Computed values

tetragonal La2MgPd3Sn4 [P-4m2, no. 115] was studied in r²SCAN, where its 5d-projected electron count per La site in the occupied bands equals 2.1, its occupied La 5d band center relative to the Fermi level equals -2.09 eV, its 4f-projected electron count per La site in the occupied bands equals 0.2, its occupied La 4f band center relative to the Fermi level equals -1.47 eV, its 4d-projected electron count per Pd site in the occupied bands equals 9.3 and its occupied Pd 4d band center relative to the Fermi level equals -3.29 eV.
Within r²SCAN, monoclinic HfTi2Ni2Pd2As4 [Pm, no. 6] is found to have an average atomic basin volume of hafnium from Bader analysis of 13.3 Å³, an average atomic basin volume of titanium from Bader analysis of 10.5 Å³, an average atomic basin volume of nickel from Bader analysis of 12.8 Å³, an average atomic basin volume of palladium from Bader analysis of 17.4 Å³ and an average atomic basin volume of arsenic from Bader analysis of 20.1 Å³.
Ba4BiAsCl2 [P2/m] was studied in r2SCAN+rVV10, where its electron density-of-states effective mass equals 0.84 m_e, its effective density of states for electrons at T = 300 K equals 1.9e+19 cm⁻³, its CB1–CB2 separation equals 0.01 eV, its hole effective mass m_p* equals 1.0 m_e, its m_dh* equals 2.4 m_e and its effective valence band density of states (300 K) equals 9.2e+19 cm⁻³.
trigonal NaCaCeCl6 [P-31c, no. 163] was studied in r2SCAN+U, where its magnetic moment at the Ce site equals 0.99 Bohr magnetons.
cubic LaYAl4 [F-43m, no. 216] was studied in r²SCAN, where its bulk modulus equals 75 GPa.
monoclinic Rb2(AsF6)Br [C2/m, no. 12] was studied in r2SCAN + spin-orbit coupling, where its valence-band spin splitting Δ_v equals 0.00 meV, its k-linear spin-splitting coefficient of the valence band equals 0.00 eV Å, its conduction-band spin splitting equals 0.00 meV and its spin-splitting parameter α of the conduction band equals 0.00 eV Å.
Within HSE, HgCd4S5 [R3m] is found to have a calculated lowest direct bandgap of 1.54 eV, a calculated SOC-corrected band gap of 1.53 eV and a calculated lowest direct energy gap with spin–orbit effects of 1.53 eV.
Within r²SCAN, orthorhombic VMoP2 [Pmc2_1, no. 26] is found to have a Mo quadrupolar coupling constant C_Q (absolute value) of 3.60 MHz and a highest NQR transition frequency for Mo of 1.05 MHz.
hexagonal Sc3CoGa5 [P-62m, no. 189] was studied in r²SCAN, where its perceptual lightness L* equals 78, its CIE 1976 a* coordinate equals 2, its b* coordinate in CIELAB colour space equals 5 and its chroma (C*_ab) equals 5.
Within r²SCAN, SrCaAg [I4mm] is found to have a 4d-projected electron count per Ag site in the occupied bands of 9.9 and an occupied Ag 4d band center relative to the Fermi level of -4.94 eV.
Ba3CeMn2O9 [P-3m1] was studied in r2SCAN+U, where its m_e* equals 7.40 m_e.
CaCuAu [C2/m] was studied in r²SCAN, where its hyperbolic bandwidth equals 0.00 eV and its interband ε_2 averaged over 800–2500 nm equals 27.